First-principles data

Within rev-vdW-DF2//r²SCAN+rVV10, the reaction O-H* + HfCp(NMe2)3 → O-Hf(C5H5)(NMe2)2* + HNMe2 (HfCp(NMe2)3 = (cyclopentadienyl)tris(dimethylamido)hafnium) at a full inhibitor layer of acetic acid (bound by AcOH + OH* → C2H3O2* + H2O; 3.4 per nm²), less one molecule per cell, on amorphous SiO$_{2}$ with 4.1 OH/nm² (1.45 nm² cell) (remark: not checked against measurements; from a constrained structure, not a true saddle; one patch of a glass that a learned potential made; the slab has a lower form) is found to have a TS energy relative to separated reactants of -0.30 eV, an E$_{a}$ from the adsorbed state of 0.49 eV and a shift of the transition-state energy by the inhibitor, inhibited less uninhibited surface, each at its best site of 1.16 eV.
Within LAK ΔSCF on r²SCAN geometries, an In atom (with a share of the trapped electrons; neighbours O at 2.13, 2.19, 2.21 and 2.29 Å; nearest metal In at 2.81 Å; 1.84 Å from the defect) at an O vacancy (charge 0; the missing O was bonded to 2 In and 1 Ga; nearest metals In at 1.7 Å, In at 1.8 Å, Ga at 2.2 Å, Ga at 2.9 Å and In at 3.4 Å) in low-density a-InGaZnO$_{4}$ (ρ = 5.24 g/cm³) (remark: not checked against measurements; a learned potential made the glass) is found to have a core-electron binding energy shift ΔCEBE of In 3d from the In mean in the defect-free film of -0.56 eV.